orthorhombic HfZr5GaSb2 (No. 38) / DFT-r2SCAN / a-axis lattice constant 3.926 Å / b 13.19 Å / lattice parameter c 7.603 Å / ρ_calc 7.997 g/cm3 / average distance from each atom to its closest neighbor 2.862 Å / average nearest-neighbor distance around Ga (CN = 6) 2.700 Å
ordered MoS0.5Te1.5, ultrathin sheet / r2SCAN+D3(BJ)-ATM (remark: doubtful) / CBM depth below vacuum 4.21 eV
monoclinic Ti4Nb3N7 (No. 12), neutral Ti monovacancy (site 2 of 2), 42-atom simulation cell, with respect to the elemental phases / DFT-HSE06 (remark: doubtful: it includes the strain energy of another functional's geometry) / ΔEf 2.60 eV
tetragonal RuCoNi (No. 107) / MACE-MPA-0 (machine-learned potential) / volume 12.0 A^3/atom
tetragonal Mg8LaAg4 (No. 139) / SCAN / N(E) within ~0.4 eV of EF 0.502 states/eV per atom
Sr2Ag4GaSn3 (C222), In substituting for Sn (4-fold site), 1 in 9 / DFT-r2SCAN (remark: doubtful: it includes the strain energy of another functional's geometry) / substitution energy E_sub -0.03 eV
monoclinic Mg3S2Se (No. 9), neutral S monovacancy (site 2 of 2), 48-atom simulation cell, with respect to the elemental phases / BEEF-vdW / ΔEf 4.52 eV
monoclinic SnGe2Te6(110) slab (No. 15), t_film = 8.7 Å / DFT-r2SCAN / surface formation energy 0.19 J m-2
hexagonal Hf6PdIn2 (No. 189) / DFT-HSE06 / N(E) within ~0.4 eV of EF 0.649 states/eV per atom
orthorhombic ZrNiSi (No. 44) / DFT-r2SCAN / N(E) within ~0.4 eV of EF 0.543 states/eV per atom
rhombohedral Co3Ni(11-20) slab (No. 166), t_film = 4.9 Å / DFT-PBEsol / electron work function 4.53 eV
tetragonal MnPt7Si2(100) slab (No. 139), t_film = 3.9 Å / DFT-r2SCAN (remark: not the ground state) / calculated band gap 0.00 eV